Ti3WAl2C2 (#156)
functional: DFT-r2SCAN
volume per atom: 13.6 Å^3/atom

BaSrAu4, (100)-cut slab, about 7 Å thick ({11-20} on the underlying hexagonal axes), with Ni for the outermost Au
functional: DFT-PBEsol
vacuum work function: 3.33 eV

In3GaTe4, ultrathin sheet
functional: vdW-DF-cx
calculated band gap Eg: 1.29 eV

Sn5Ge7Si4 (#156), Pb substituting for Sn (Pb_Sn) (next to 3 Si and 1 Sn), 1 in 15
functional: DFT-r2SCAN
energy of substitution: 0.55 eV

KIrSe2 (R-3m), (11-20) surface, 9.7 Å film
functional: DFT-HSE06
ionization potential: 4.00 eV

Zr2RuPd (P4/mmm), neutral Ru vacancy, 32-atom cell
functional: DFT-r2SCAN
average outward breathing displacement of the defect's nearest neighbours: -0.043 Å
displacement d_max of the most displaced host atom: 0.048 Å

zirconium titanate (#13), Y substituting for Zr (Y_Zr), 1 in 4
functional: DFT-r2SCAN
energy of substitution: 2.29 eV

double perovskite lanthanum zinc titanate(010) surface, 5.6 Å film
functional: DFT-HSE06
ionization potential: 6.10 eV

SrSn2Te3(11-20) surface (#164), 9.0 Å film
functional: DFT-HSE06
ionization potential: 4.59 eV

SrRhGa(101) surface (#129), 3.7 Å film
functional: DFT-HSE06
vacuum work function: 3.17 eV

NbSe2I2, neutral Nb vacancy in a sheet, 30-atom cell
functional: vdW-DF-cx
calculated largest spacing between adjacent energy levels near the Fermi level: 0.651 eV
calculated HOMO-LUMO gap: 0.000 eV

CuPtBiS3(001) surface (#19), 18.7 Å film
functional: DFT-HSE06
calculated band gap Eg: 1.56 eV

BaCuSn (#194), Au substituting for Cu (Au_Cu), 1 in 8
functional: DFT-r2SCAN
unit-cell edge length a: 4.529 Å
cell parameter along the c axis: 10.29 Å
average distance from the dopant site to its 3 nearest neighbors: 2.747 Å
relative variation of the volume per atom: 0.814 %

Cu4Al(101) surface (#87), 9.2 Å film
functional: N12
electronic DOS in a window of about ±0.2 eV centered on the Fermi energy: 0.286 states/eV per atom

Ti6AuAs2 (#189)
functional: DFT-r2SCAN
unit-cell edge length a: 7.028 Å
cell parameter along the c axis: 3.483 Å
ρ_calc: 7.068 g cm⁻³
mean nearest-neighbor separation: 2.632 Å
minimum nearest-neighbour distance: 2.565 Å

K5CuBi2 (#166)
functional: DFT-r2SCAN
remark: doubtful
harmonic mean of the directional hole effective masses: 0.920 m₀

V6Mo (C2/m)
functional: PET-MAD-S 1.6 (machine-learned potential)
remark: without LO-TO splitting
maximum zone-center phonon frequency (no LO-TO splitting): 251 1/cm

RbMgMnCl6(100) surface (#5), 6.5 Å film
functional: DFT-r2SCAN
electron affinity (EA): 6.35 eV

Hf3P(010) surface (#63), 5.1 Å film
functional: DFT-r2SCAN
surface energy σ: 2.01 J m⁻²

NbW5Mo2 (#139), neutral Nb-on-Mo antisite defect (Nb_Mo), 32-atom cell
functional: SG4
electronic DOS in a window of about ±0.4 eV centered on the Fermi energy: 0.441 states/eV per atom

Ta2Sn4Pt2PSe15 (#6), middle pair
functional: DFT-HSE06
electronic DOS in a window of about ±0.4 eV centered on the Fermi energy: 0.203 states/eV per atom

manganese metal(0001) surface (#166), 9.9 Å film
functional: vdW-DF-cx
remark: doubtful: it includes the strain energy of another functional's geometry
surface energy σ: 3.37 J m⁻²

Au2SnSb2(0001) surface (#166), 8.0 Å film
functional: DFT-HSE06
remark: doubtful: it includes the strain energy of another functional's geometry
surface energy σ: 0.69 J m⁻²

FrAgSnCl5F (#1)
functional: DFT-PBEsol
conduction-band effective mass: 0.82 m₀

A15 Nb3Sn (Pm-3n), Ta substituting for Nb, 1 in 24
functional: DFT (LDA)
remark: doubtful: the cells may differ in a second way, such as a distortion that only some of them made, so their differences needn't come from the stated change
electronic DOS in a window of about ±0.4 eV centered on the Fermi energy: 1.161 states/eV per atom

Ta4ReMo2Ir (#47)
functional: DFT-r2SCAN
bulk modulus B0: 269 GPa

Cs2AgNbS4 (#2), Cd substituting for Ag (Cd_Ag), 1 in 4
functional: DFT-HSE06
unit-cell edge length a: 14.44 Å
unit cell dimension b: 6.105 Å
cell parameter along the c axis: 14.44 Å
average distance from the dopant site to its 4 nearest neighbors: 2.545 Å
relative variation of the volume per atom: 1.295 %

Mo4Al3 (#139), neutral Mo vacancy (V_Mo) (next to 6 Al and 8 Mo), 35-atom cell, Al-rich
functional: r²SCAN-L
remark: doubtful: it includes the strain energy of another functional's geometry
E_form: 2.55 eV

Nb2VN3 (R32)
functional: DFT-r2SCAN
electronic DOS in a window of about ±0.4 eV centered on the Fermi energy: 0.165 states/eV per atom

MgLa2YO (P4/mmm), S substituting for O, 1 in 6
functional: SevenNet-l3i5 (machine-learned potential)
energy of substitution: 2.39 eV

SrH2S2 (P-3m1), sheet, 1 layer
functional: r²SCAN+D3(BJ)
harmonic mean of the directional hole effective masses: 0.878 m₀

Sn6SiGe3 (#44)
functional: AM05
remark: doubtful: it includes the strain energy of another functional's geometry
mixing energy relative to Sn3Si2 and Sn3Ge2 in the Imm2 structure: -2.255 meV atom⁻¹